Computed values

orthorhombic barium disilicide, +1.5% equibiaxial strain in (010), other strain components zero; PET-OMAD-S+D3(BJ) (machine-learned potential); energy difference ΔE with respect to the unstrained lattice: 2.943 meV per atom; mean in-plane normal stress in the tension-positive convention: 1.155 GPa
tetragonal S₄V₅ (I4/m, tetragonal), ε_biax = +1.2% in the (100) plane; MACE-MPA-0 (machine-learned potential); energy difference ΔE with respect to the unstrained lattice: 2.212 meV per atom; mean in-plane normal stress in the tension-positive convention: 2.071 GPa
rhombohedral Cd₃Hg₂S₄Te (R3m, rhombohedral), ε_biax = +2.25% in the (101̄0) plane; r²SCAN; energy difference ΔE with respect to the unstrained lattice: 5.489 meV per atom; mean in-plane normal stress in the tension-positive convention: 1.569 GPa
cubic K2TeBr6 (Fm-3m), -1% uniaxial strain along [001]; r²SCAN; energy difference ΔE with respect to the unstrained lattice: 0.148 meV per atom; uniaxial stress (+ tensile, − compressive): -0.136 GPa
rhombohedral MgPb₃S₃Se (R3m, rhombohedral), ε_biax = +1.5% in the (0001) plane; PET-MAD-S 1.6 (machine-learned potential); energy difference ΔE with respect to the unstrained lattice: 2.838 meV per atom; mean in-plane normal stress in the tension-positive convention: 1.183 GPa
rhombohedral AlIn₄P₄Sb (R3m, rhombohedral), +1% strain applied along the [0001] axis; mBEEF; energy difference ΔE with respect to the unstrained lattice: 0.865 meV per atom; uniaxial stress (+ tensile, − compressive): 1.134 GPa
C7H8N4Te (P21), -3% biaxial strain in the (010) plane, other dimensions held; MACE-MPA-0+D3(BJ) (machine-learned potential); energy difference ΔE with respect to the unstrained lattice: 2.872 meV per atom; mean in-plane normal stress in the tension-positive convention: -1.036 GPa
monoclinic Ge₃O₈Sn (C2/m, monoclinic), -2% strain applied along the [100] axis; rigid-ion Morse (force field); energy difference ΔE with respect to the unstrained lattice: 3.638 meV per atom; uniaxial stress (+ tensile, − compressive): -5.795 GPa
rhombohedral Co₆Mo₇ (R3̄m, rhombohedral), +4.5% strain along the [11̄00] axis, no transverse cell relaxation; CHGNet 0.3.0 (machine-learned potential); energy difference ΔE with respect to the unstrained lattice: 21.01 meV per atom; uniaxial stress (+ tensile, − compressive): 11.03 GPa
Zr3Pt2NiGe3 (P3m1), +1% biaxial strain in the (11-20) plane; PET-OMAD-S (machine-learned potential); energy difference ΔE with respect to the unstrained lattice: 2.670 meV per atom; mean in-plane normal stress in the tension-positive convention: 2.310 GPa
orthorhombic hafnium silicate (Cmmm, orthorhombic), +2.4% equibiaxial strain in (010), other strain components zero; r²SCAN (remark: doubtful: two programs disagree under PBEsol); energy difference ΔE with respect to the unstrained lattice: 27.39 meV per atom
Ca3Zn2Ga (P-3m1), +1% biaxial strain in the (10-10) plane; MACE-MPA-0 (machine-learned potential); energy difference ΔE with respect to the unstrained lattice: 1.093 meV per atom; mean in-plane normal stress in the tension-positive convention: 0.692 GPa